crystal  system  functional  lattice constant a [Å]  mean distance from the doped site to its 8 nearest neighbours [Å]  change in volume per atom [%]
Heusler AlCu$_2$Ti  silver-for-aluminum substitution, 1 out of 8  r2SCAN  5.989  2.651  0.443